Crystal & Space group & Theory & Plasma frequency [eV] & Rms Fermi velocity [×10⁵ m/s] & Resistivity times mean free path [×10⁻¹⁶ Ω m²] & Lowest plasma frequency [eV] & Highest plasma frequency [eV] & Resistivity times mean free path along best axis [×10⁻¹⁶ Ω m²] \\
\hline
Rh$_{3}$GeBi$_{2}$ & Cmc2$_{1}$, No. 36 & r²SCAN & 2.72 & 3.27 & 23.6 & 2.44 & 3.20 & 18.4 \\
tantalum vanadium gold carbide Ta$_{2}$V$_{2}$AuC$_{3}$ & P6$_{3}$/mmc, No. 194 & r²SCAN & 2.22 & 1.80 & 20.7 & 1.79 & 2.40 & 17.7 \\